Calculated properties

## Ca<sub>2</sub>YAu<sub>3</sub> (Cmmm, orthorhombic), (010)-oriented surface, d<sub>slab</sub> = 22.8 Å
DFT-r2SCAN results
DOS within ~0.2 eV of E<sub>F</sub>: 0.618 states/eV per atom

## ZrGa<sub>2</sub>Al<sub>3</sub> (C2/c, monoclinic), (001)-oriented surface, d<sub>slab</sub> = 15.6 Å
DFT-HSE06 results
DOS within ~0.2 eV of E<sub>F</sub>: 0.225 states/eV per atom

## DyNiIn<sub>2</sub> (Cmcm, orthorhombic)
MS-PBEl results
DOS within ~0.2 eV of E<sub>F</sub>: 1.343 states/eV per atom
spin polarization P close to the Fermi level: -62.25 %
largest single-site spin moment (m<sub>max</sub>): 4.485 μ_B

## In<sub>5</sub>Ge (Cmmm, orthorhombic), (100)-oriented surface, d<sub>slab</sub> = 10.6 Å
HSE03 results
DOS within ~0.2 eV of E<sub>F</sub>: 0.319 states/eV per atom

## HfCrP (Pnma, orthorhombic), (001)-oriented surface, d<sub>slab</sub> = 14.9 Å
DFT-PBEsol results
DOS within ~0.2 eV of E<sub>F</sub>: 0.772 states/eV per atom
spin polarization P close to the Fermi level: 32.04 %
largest single-site spin moment (m<sub>max</sub>): 0.809 μ_B

## Ra<sub>2</sub>Sn (Fm-3m, cubic), (110)-oriented surface, d<sub>slab</sub> = 9.0 Å
SCAN+rVV10 results
remark: doubtful
DOS within ~0.2 eV of E<sub>F</sub>: 0.514 states/eV per atom

## CoNiAs (Pnma, orthorhombic), (010)-oriented surface, d<sub>slab</sub> = 7.0 Å
r²SCAN+rVV10 results
DOS within ~0.2 eV of E<sub>F</sub>: 0.683 states/eV per atom

## Y<sub>2</sub>CuGe<sub>6</sub> (Amm2, orthorhombic), (010)-oriented surface, d<sub>slab</sub> = 6.0 Å
DFT-PBEsol results
DOS within ~0.2 eV of E<sub>F</sub>: 0.475 states/eV per atom